Simulation summary

We ran band alignment (HSE06, as a correction to r2SCAN) on a (110)-oriented surface of trirutile Cr2WO6 and found that its E_CBM − E_CBM(GaAs) at the HSE06 level is -1.20 eV, its hole barrier height Φh from GaAs (HSE06) is 2.67 eV and its limiting band-offset barrier for carriers from GaAs at the most stable face (HSE06) is -1.20 eV.